Calculated properties

crystal, space group, method, result
triclinic C12H10CoN4O6V2, "P-1, triclinic", r2SCAN+rVV10, elastic constant (C45) -13.8 GPa; elastic constant (C46) 4.9 GPa; elastic constant (C56) -6.6 GPa
Hg2V3Br8, C2/m, r2SCAN+U+rVV10, states at Fermi level with spin-orbit coupling 0.33 per eV per atom
Mg3RhPt2, P4/mmm, r2SCAN meta-GGA, mean Bader charge (Mg) 1.61 e; mean Bader charge (Rh) -1.58 e; mean Bader charge (Pt) -1.63 e
tetragonal YMgSi2, "I4_1/amd, tetragonal", r2SCAN meta-GGA, states at the Fermi level per eV per atom of its element (Y 4d) 0.40; states at the Fermi level per eV per atom of its element (Si 3p) 0.19
orthorhombic Ca2FeB10, "Pbam, orthorhombic", r2SCAN meta-GGA, states at the Fermi level per eV per atom of its element (Ca 3d) 0.020; states at the Fermi level per eV per atom of its element (Fe 3d) 0.15; states at the Fermi level per eV per atom of its element (B 2p) 0.019
monoclinic Ti3Zn4Al2, "C2/m, monoclinic", r2SCAN meta-GGA, mean Bader basin volume (Ti) 12.0 Å³; mean Bader basin volume (Zn) 18.6 Å³; mean Bader basin volume (Al) 13.2 Å³
tetragonal Cs2CuHgCl6, "I4/mmm, tetragonal", r2SCAN+rVV10 shifted to the HSE06 gap, calculated onset above band gap 0.03 eV; onset of direct absorption at 10 per μm 2.40 eV; direct absorption at 589 nm 0.00 per μm; efficiency of an ideal solar cell 0.5 μm thick by direct absorption 13.1 %
K4BaH6, Cmcm, r2SCAN shifted to the HSE06 gap, refractive index at long wavelengths 1.65; electronic permittivity 2.74; refractive index at 589 nm 1.70; birefringence at long wavelengths 0.026; birefringence at 589 nm 0.029; Abbe number 18
hexagonal Sc2Pd3Si, "P6_3/mmc, hexagonal", r2SCAN meta-GGA, volume 16.4 Å³/atom
monoclinic C10H10Br2Cl6N2Sn, "P2_1/c, monoclinic", r2SCAN+rVV10, "electrons per atom (filled shells, Sn 5p) 1.1; band centre from the valence band top (filled shells, Sn 5p) -2.94 eV; electrons per atom (filled shells, C 2p) 2.8; band centre from the valence band top (filled shells, C 2p) -4.68 eV; electrons per atom (filled shells, Br 4p) 4.9; band centre from the valence band top (filled shells, Br 4p) -1.99 eV"
monoclinic Li4(O2)3, "Cc, monoclinic", r2SCAN meta-GGA, mean Bader charge (Li) 0.90 e; mean Bader charge (O) -0.60 e
monoclinic SrPmAgTe3, "P2_1/m, monoclinic", r2SCAN+rVV10, "band centre from the valence band top (filled shells, Te 5p) -2.15 eV"
monoclinic BaCe4S8, "C2/m, monoclinic", r2SCAN+rVV10, mean Bader charge (Ba) 1.56 e; mean Bader charge (Ce) 1.96 e; mean Bader charge (S) -1.17 e
orthorhombic SrAu10Ga2, "Fmmm, orthorhombic", r2SCAN meta-GGA, field gradient Vzz (Sr) 2.78 ×10²¹ V/m²; field gradient's asymmetry (Sr) 0.51; quadrupole coupling size (Sr) 20.5 MHz; highest NQR line (Sr) 3.34 MHz; field gradient Vzz (Ga) 2.21 ×10²¹ V/m²; field gradient's asymmetry (Ga) 0.33
tetragonal YPd5Sn, "P4/mmm, tetragonal", r2SCAN meta-GGA, "electrons per atom (filled shells, Y 4d) 2.0; band centre from the Fermi level (filled shells, Y 4d) -2.81 eV; electrons per atom (filled shells, Pd 4d) 9.4; band centre from the Fermi level (filled shells, Pd 4d) -2.85 eV; electrons per atom (filled shells, Sn 5s) 1.3; band centre from the Fermi level (filled shells, Sn 5s) -8.05 eV"
K2SmHoTe4, P2/m, r2SCAN+rVV10, electron density of states mass 1.0 m_e; effective density of conduction states at 300 K 2.6e+19 per cm³; distance to the next conduction band 0.02 eV; hole mass 0.51 m_e; hole density of states mass 1.0 m_e; effective density of valence states at 300 K 2.5e+19 per cm³